clean Cu(111), Cl atom (bonded to Al, and to Cu of the surface) of intact adsorbed AlMe2Cl, coverage 1.14 per nm² / r2SCAN+rVV10 / d(Cl–Al) 2.28 Å / Cl–Cu bond length to the surface 2.39 Å / z − z(top heavy atom of the adsorbate-free surface) 2.4 Å
bare TiN(100) surface, Cl atom (bonded to Al, and to Ti of the surface; one of 3 alike) of intact adsorbed AlCl3, coverage 0.86 per nm² / r2SCAN+rVV10 / d(Cl–Al) 2.15 Å / Cl–Ti bond length to the surface 2.87 Å / z − z(top heavy atom of the adsorbate-free surface) 2.7 Å
bare RuAl(110) surface, Cl atom (bonded to Al and 2 Ru of the surface) of reacted TiCl4 (split into Cl3Ti (on Al and Ru) and Cl (on Al and Ru)), coverage 1.00 per nm² / r2SCAN+rVV10 (remark: other products may be lower) / Cl–Al bond length to the surface 2.41 Å / minimum adsorbate–substrate bond length d(Cl–Ru) 2.48 Å / maximum Cl–Ru bond distance to the substrate 2.50 Å / z − z(top heavy atom of the adsorbate-free surface) 1.9 Å
clean monoclinic ZrO2(-111) slab, Cl atom (in AlCl2; bonded to Al) of reacted AlCl3 (split into AlCl2 (on O and Zr) and Cl (on Zr)), coverage 0.75 per nm² / r2SCAN+rVV10 (remark: other products may be lower) / d(Cl–Al) 2.09 Å / z − z(top heavy atom of the adsorbate-free surface) 3.1 Å
amorphous Al2O3 with 7.2 OH groups/nm², Cl atom (bonded to Al; accepting an H bond from O; one of 3 alike) of intact adsorbed AlCl3, coverage 0.90 per nm² / r2SCAN+rVV10 (remark: one small patch, and a learned potential made the glass; the surface is metastable, as it has a lower form; a bond of the surface opens) / d(Cl–Al) 2.13 Å / H···A hydrogen-bond length (accepted from O) 2.37 Å / z − z(top heavy atom of the adsorbate-free surface) 1.8 Å
clean Al(111), Cl atom (bonded to Al, and to Al of the surface) of intact adsorbed AlMe2Cl, coverage 0.91 per nm² / r2SCAN+rVV10 / d(Cl–Al) 2.30 Å / Cl–Al bond length to the surface 2.43 Å / z − z(top heavy atom of the adsorbate-free surface) 2.7 Å
OH-terminated m-HfO2(-111) (terminal OH: 2.3 nm⁻², bridging OH: 2.3 nm⁻²), Cl atom (bonded to Al, and to Hf of the surface; one of 2 alike) of intact adsorbed AlCl3, coverage 0.76 per nm² / r2SCAN+rVV10 / d(Cl–Al) 2.24 Å / Cl–Hf bond length to the surface 2.65 Å / z − z(top heavy atom of the adsorbate-free surface) 0.8 Å
gaseous aluminium monochloride (AlCl), Cl atom (bonded to Al), isolated molecule / r2SCAN+rVV10 / d(Cl–Al) 2.14 Å